Simulation summary

compound	symmetry	system	theory	remark	result
Mo8Ti2Ge3Si3	P1	-	DFT-PBEsol	doubtful: it relaxed to a cell whose proportions differ from the given one's by over 8%	mean density of states in a window of roughly ±0.4 eV centred on E_F 0.587 states/eV per atom
Y2Pt	Pnma	(001) surface, 8.7 Å film	DFT-r2SCAN	-	mean density of states in a window of roughly ±0.4 eV centred on E_F 0.929 states/eV per atom
Co2La5Ge	Fmmm	neutral missing Ge atom, 32-atom cell	BEEF-vdW	-	mean density of states in a window of roughly ±0.4 eV centred on E_F 1.032 states/eV per atom
InZnCa	P31m	Ga substituting for Zn, 1 in 9	DFT-PBEsol	-	mean density of states in a window of roughly ±0.4 eV centred on E_F 0.537 states/eV per atom
tetragonal rutile vanadium dioxide	-	-	DFT (LDA)	-	mean density of states in a window of roughly ±0.4 eV centred on E_F 0.590 states/eV per atom; spin polarization P close to the Fermi level 66.38 %; highest spin moment of any atom 1.093 Bohr magnetons
distorted 1T-niobium ditelluride	-	-	vdW-DF2	-	mean density of states in a window of roughly ±0.4 eV centred on E_F 0.481 states/eV per atom
Ni5Pt7	P2/m	neutral missing Ni atom (next to 5 Ni and 7 Pt), 24-atom cell	r²SCAN+rVV10	-	mean density of states in a window of roughly ±0.4 eV centred on E_F 0.997 states/eV per atom; spin polarization P close to the Fermi level -42.96 %; total spin moment per cell 12.96 Bohr magnetons; highest spin moment of any atom 1.078 Bohr magnetons
Heusler SnNi2Ti	-	-	LDA (VWN)	-	mean density of states in a window of roughly ±0.4 eV centred on E_F 0.674 states/eV per atom
Mo3TaGe4Si4	Pm	As substituting for Si (next to 3 Ge, 3 Mo, 2 Si and 2 Ta), 1 in 8	r²SCAN+rVV10	-	mean density of states in a window of roughly ±0.4 eV centred on E_F 0.159 states/eV per atom
Ru3Ti2Sc	P4/mmm	neutral missing Sc atom, 54-atom cell	r²SCAN+SOC	doubtful	mean density of states in a window of roughly ±0.4 eV centred on E_F 0.431 states/eV per atom
RuTiGe	Pnma	neutral Ge-on-Ti antisite, 24-atom cell	SOGGA	-	mean density of states in a window of roughly ±0.4 eV centred on E_F 0.537 states/eV per atom
IrAl3	P63/mmc	Ta substituting for Ir, 25% Ta	DFT (LDA)	-	mean density of states in a window of roughly ±0.4 eV centred on E_F 0.294 states/eV per atom
CrTiAs	P-62m	neutral As-on-Ti antisite, 27-atom cell	DFT-HSE06	-	mean density of states in a window of roughly ±0.4 eV centred on E_F 0.329 states/eV per atom; spin polarization P close to the Fermi level -1.38 %; total spin moment per cell 18.15 Bohr magnetons; highest spin moment of any atom 2.958 Bohr magnetons
CaRu2P2	I4/mmm	Mg substituting for Ca, 1 in 5	r²SCAN+SOC	-	mean density of states in a window of roughly ±0.4 eV centred on E_F 0.296 states/eV per atom
Zr3MgN	Cmcm	-	HISS	-	mean density of states in a window of roughly ±0.4 eV centred on E_F 0.436 states/eV per atom
CaPt3Cu2	P6/mmm	neutral Ca-on-Cu antisite, 36-atom cell	DFT-HSE06	-	mean density of states in a window of roughly ±0.4 eV centred on E_F 0.275 states/eV per atom